Y2PtGa8 (space group P4/mmm, No. 123), neutral missing gallium atom (v_Ga) (site 3 of 3), 33-atom simulation cell by r2SCAN meta-GGA => density of states within about 0.4 eV of the Fermi energy 0.321 states/eV per atom
Hf5Ti2C7 (space group P-1, No. 2), neutral carbon self-interstitial (C_i), 42-atom simulation cell by DFT-LDA => density of states within about 0.4 eV of the Fermi energy 0.171 states/eV per atom
Mg7NiO8 (space group P4/mmm), In substituting for Mg (site 3 of 4), 1 in 28 by DFT (PBEsol) (remark: doubtful: the moment doesn't fit the electron count, so bands are partly filled on this k-mesh) => density of states within about 0.4 eV of the Fermi energy 0.075 states/eV per atom, spin polarization near EF -58.28 %, net spin magnetic moment per cell 6.554 Bohr magnetons, largest atomic spin magnetic moment 1.341 Bohr magnetons
RhPdCuIn (space group F-43m, No. 216), silver-for-rhodium substitution (Ag_Rh), on 1 of 8 sublattice sites by DFT (PBEsol) => density of states within about 0.4 eV of the Fermi energy 0.324 states/eV per atom
Y8GeAs4S3 (space group R-3m), neutral Y vacancy (next to 3 As, 1 Ge and 2 S), 32-atom cell by r2SCAN meta-GGA => density of states within about 0.4 eV of the Fermi energy 0.206 states/eV per atom
Pd5InSb (space group P4/mmm, No. 123) by r2SCAN meta-GGA => density of states within about 0.4 eV of the Fermi energy 0.218 states/eV per atom
ordered Ta0.5Nb0.5N (space group P-3m1, No. 164), neutral missing niobium atom (v_Nb), 36-atom simulation cell by DFT (PBEsol) => density of states within about 0.4 eV of the Fermi energy 0.331 states/eV per atom
Ta2Pd9Zn (space group P4/mmm, No. 123), neutral antisite zinc on the palladium sublattice (Zn_Pd) (site 2 of 4), 24-atom simulation cell by DFT (PBEsol) => density of states within about 0.4 eV of the Fermi energy 0.538 states/eV per atom